Calculated properties

r2SCAN+rVV10 run on (2×1) Si0.5Ge0.5(100) with one chlorine atom chemisorbed on each atom of the surface dimers, etch step (*Ge)2(*SiCl)GeCl + Cl2(g) → (*Ge)2GeCl2 + *SiCl2 (Cl2 breaking the Ge-Si dimer bond), at the Ge that starts bonded to Cl at 2.16, Ge at 2.44, Ge at 2.45 and Si at 2.47 Å, whose 2.47 Å bond breaks, 1.22 nm² cell (remark: not checked against measurements; one random arrangement of the alloy) finished: E_ads of the reactant (negative if bound) = -0.20 eV, reaction energy ΔE_r (product relative to isolated reactants) = -1.75 eV, E(product) − E(separated reactants) at the best site found = -1.84 eV
rev-vdW-DF2//r2SCAN+rVV10 run on bare Cu(111), reaction InMe3 → InMe2* + Me* (dissociative adsorption), 0.88 nm² cell (remark: not checked against measurements) finished: reactant adsorption energy (negative if bound) = -0.80 eV, ΔE_rxn from the separated reactants to the product = -1.31 eV
r2SCAN+rVV10 run on Mo(110), with half a layer of O in threefold hollows (2×1), reaction H2S → SH* + H* (dissociative adsorption), 1.12 nm² cell (remark: not checked against measurements) finished: reactant adsorption energy (negative if bound) = -0.81 eV, ΔE_rxn from the separated reactants to the product = -1.37 eV, E(product, best site found) − E(separated reactants) = -2.04 eV
r2SCAN+rVV10 run on strained Si0.75Ge0.25(001)-(2×1):H, lattice-matched in plane to Si (strain −1.0%), reaction SiH4(g) + H* → SiH3* + H2(g) (exchange with a surface group; the molecule's Si atom gives one of its own H atoms to the leaving group, and takes the surface's) at a surface Si atom, 2.36 nm² cell (remark: not checked against measurements; one random arrangement of the alloy) finished: reactant adsorption energy (negative if bound) = -0.19 eV, ΔE_rxn from the separated reactants to the separated products = -0.17 eV, energy of the adsorbed products relative to the separated reactants, before desorption = -0.19 eV, desorption energy of the gaseous product = 0.02 eV
RPBE//r2SCAN+rVV10 run on Si(100) 2×1 with both atoms of every dimer bearing one H, etch step Cl2(g) → Cl (on a further Si and a further Si) + Cl (on a further Si), with the surface's Si-Si parted (the first reaction of Cl2 near the Si-Si back bond of (*Si)SiCl3; once the site has reacted with 2 HCl), 1.18 nm² cell (remark: not checked against measurements) finished: reactant adsorption energy before reaction (negative means binding) = 0.19 eV, ΔE from the separated reactants to the product = 0.35 eV
r2SCAN+rVV10 run on amorphous InGaZnO4 slab with an areal density of 6.9 OH per nm², etch step HF(g) → F (on 1 In) + H (on 1 O) (HF splitting its H-F bond, starting over In and O), 1.16 nm² cell (remark: not checked against measurements; one patch of a glass that a learned potential made; the surface is metastable, as it has a lower form) finished: reactant adsorption energy before reaction (negative means binding) = -0.68 eV, ΔE from the separated reactants to the product = -0.89 eV
rev-vdW-DF2//r2SCAN+rVV10 run on Ge(100)-2×1 with the dangling bond of every dimer atom saturated by one Br, etch step (*Ge)2(*GeBr)GeBr + Br2(g) → (*Ge)2GeBr2 + *GeBr2 (Br2 breaking the Ge-Ge dimer bond), 1.28 nm² cell (remark: not checked against measurements) finished: E_ads of the reactant (negative if bound) = -0.27 eV, reaction energy ΔE_r (product relative to isolated reactants) = -0.63 eV
RPBE//r2SCAN+rVV10 run on OH-terminated α-cristobalite SiO2(101), 4.9 single SiOH/nm², reaction O-SiCl3* + H → O-SiCl2* + HCl (ligand's removal by a hydrogen atom; following O-H* + SiCl4 → O-SiCl3* + HCl; the grafted Si is bonded to one O of the surface), 1.63 nm² cell (remark: not checked against measurements) finished: reactant adsorption energy (negative if bound) = 0.07 eV, ΔE_rxn from the separated reactants to the separated products = -0.07 eV, energy of the adsorbed products relative to the separated reactants, before desorption = 0.02 eV, desorption energy of the gaseous product = -0.09 eV
HSE06-D3(BJ)//r2SCAN+rVV10 run on a-Si3N4 with coverages of 4.3 nm⁻² for F and 4.3 nm⁻² for NH, etch step F2(g) → F (on a further H) + F (on a further N), with the surface's N-H parted, which frees HF (the first reaction of F2 near the Si-N back bond of (*N)SiF3; once the site has reacted with 2 HF), at a site with one Si that starts bonded to F at 1.57, F at 1.58, F at 1.58 and N at 1.67 Å, 1.16 nm² cell (remark: not checked against measurements; one patch of a glass that a learned potential made; one site of one small amorphous model; the surface is metastable, as it has a lower form) finished: E_ads of the reactant (negative if bound) = -0.04 eV
r2SCAN+rVV10 run on hydroxylated α-Al2O3(0001), with 15.3 bridging OH per nm², reaction O-H* + AlMe2Cl → O-AlMeCl* + CH4 (first ligand exchange), 1.37 nm² cell (remark: not checked against measurements) finished: reactant adsorption energy (negative if bound) = -2.02 eV, ΔE_rxn from the separated reactants to the separated products = -2.63 eV, E_rxn at the most stable site found (separated products vs. separated reactants) = -3.07 eV, energy of the adsorbed products relative to the separated reactants, before desorption = -2.85 eV, desorption energy of the gaseous product = 0.22 eV
HSE06-D3(BJ)//r2SCAN+rVV10 run on H-passivated AlN(0001) (2×2) surface with N adatoms, reaction NH2(g) + H* → NH3(g) (abstraction by a radical) at a surface N adatom, 1.00 nm² cell (remark: not checked against measurements; the surface has already gained unpaired spins) finished: reactant adsorption energy (negative if bound) = -1.93 eV
r2SCAN+rVV10 run on pristine Rh(111) surface, reaction Ni(CO)4 → Ni(CO)3* + CO* (dissociative adsorption), 0.99 nm² cell (remark: not checked against measurements; r2SCAN+rVV10's magnetism here may be an artefact) finished: reactant adsorption energy (negative if bound) = -3.95 eV, ΔE_rxn from the separated reactants to the product = -4.27 eV
ωB97M-V//r2SCAN+rVV10 run on OH-covered wurtzite ZnO(0001) with 5.6 bridging OH groups per nm², reaction O-GaMe2* + H2O → O-GaMe(OH)* + CH4 (co-reactant's ligand exchange; following O-H* + GaMe3 → O-GaMe2* + CH4; the grafted Ga is bonded to one O and one OH of the surface), 1.08 nm² cell (remark: not checked against measurements; the polar slab has an unscreened field) finished: reactant adsorption energy (negative if bound) = -1.14 eV, ΔE_rxn from the separated reactants to the separated products = -1.22 eV, E_rxn at the most stable site found (separated products vs. separated reactants) = -1.40 eV, energy of the adsorbed products relative to the separated reactants, before desorption = -1.51 eV, desorption energy of the gaseous product = 0.29 eV
RPBE//r2SCAN+rVV10 run on clean α-MoO3(010), ligand transfer O* + Htfac → O-H* + tfac* (tfac = trifluoroacetylacetonate), which hands tfac to a top Mo atom (originally bonded to 6 O), 1.29 nm² cell (remark: not checked against measurements; the slab may be too thin) finished: reactant adsorption energy before reaction (negative means binding) = 0.22 eV, ΔE from the separated reactants to the product = 1.90 eV
RPBE//r2SCAN+rVV10 run on pristine MgO(100), etch step *Mg + *OH + HBr(g) → *Mg-Br + H2O(g) (HBr turning OH into H2O; once the site has reacted with 1 HBr), 1.41 nm² cell (remark: not checked against measurements) finished: E_ads of the reactant (negative if bound) = -0.25 eV, ΔE (separated reactants → separated products) = 0.49 eV, reaction energy before product desorption (relative to isolated reactants) = 0.64 eV, desorption energy of the gas-phase product = -0.16 eV
ωB97M-V//r2SCAN+rVV10 run on α-AlF3(01-12) at its sixfold site, ligand transfer F* + AlCl(CH3)2 → CH3* + AlFCl(CH3), which hands CH3 to a top Al atom (originally bonded to 6 F), 1.92 nm² cell (remark: not checked against measurements) finished: reactant adsorption energy before reaction (negative means binding) = -2.17 eV, ΔE_rxn (separated reactants → separated products) = 0.11 eV, ΔE from separated reactants to adsorbed products, prior to desorption = -2.67 eV, product desorption energy = 2.79 eV
RPBE//r2SCAN+rVV10 run on vicinal 4H-SiC(000-1) surface with bilayer steps and H termination, reaction SiCl2(g) + H* → SiHCl2* (insertion in a surface bond) at a surface Si atom at a step's edge, 2.62 nm² cell (remark: not checked against measurements) finished: reactant adsorption energy (negative if bound) = -0.07 eV, ΔE_rxn from the separated reactants to the product = -0.78 eV
r2SCAN+rVV10 run on amorphous HfO2 with 6.7 F per nm², ligand transfer F* + Hacac → acac* + HF, which hands acac to a top Hf atom (originally bonded to 5 F and 1 O), 1.19 nm² cell (remark: not checked against measurements; one patch of a glass that a learned potential made; the surface is metastable, as it has a lower form) finished: reactant adsorption energy before reaction (negative means binding) = -1.64 eV, ΔE from separated reactants to adsorbed products, prior to desorption = -0.73 eV, net reaction energy including product desorption, relative to the separated reactants, for the lowest-energy surface form found = -0.44 eV
HSE06-D3(BJ)//r2SCAN+rVV10 run on adsorbate-free GaN(10-10), reaction Al(CH3)3(g) → Al(CH3)2* + CH3* (dissociative adsorption; Al(CH3)2 goes to the N atom and CH3 to the Ga atom) at two top atoms that surface each other across a trough (bare Ga and bare N), 1.32 nm² cell (remark: not checked against measurements) finished: reactant adsorption energy (negative if bound) = -2.29 eV, ΔE_rxn from the separated reactants to the product = -2.60 eV
r2SCAN+rVV10 run on InP(001)-(2×2), H-covered, reaction Ga(C2H5)3(g) + H* → Ga(C2H5)2* + C2H6(g) (exchange with a surface group; the molecule's C atom bonds to the surface group's H atom, and the rest of the molecule stays on the surface) at a surface P atom, one H on each dimer, 1.39 nm² cell (remark: not checked against measurements) finished: reactant adsorption energy (negative if bound) = -1.27 eV, ΔE_rxn from the separated reactants to the separated products = -1.64 eV, energy of the adsorbed products relative to the separated reactants, before desorption = -1.50 eV
r2SCAN+rVV10 run on Si(001)-(2×1):Cl with a single P atom directly beneath the reaction site, reaction GeH4(g) + Cl* → H* + GeH3Cl(g) (exchange with a surface group; the two bonds swap partners) at a surface Si atom, 2.36 nm² cell (remark: not checked against measurements) finished: reactant adsorption energy (negative if bound) = -0.14 eV, ΔE_rxn from the separated reactants to the separated products = 0.27 eV, energy of the adsorbed products relative to the separated reactants, before desorption = 0.38 eV
HSE06-D3(BJ)//r2SCAN+rVV10 run on HfF4(100) slab with one more HfF4 unit, ligand transfer F* + AlCl(CH3)2 → CH3* + AlFCl(CH3), which hands CH3 to the added Hf atom (originally bonded to 6 F), 1.52 nm² cell (remark: not checked against measurements) finished: reactant adsorption energy before reaction (negative means binding) = -1.80 eV, ΔE_rxn (separated reactants → separated products) = 0.34 eV, ΔE from separated reactants to adsorbed products, prior to desorption = -1.15 eV, product desorption energy = 1.49 eV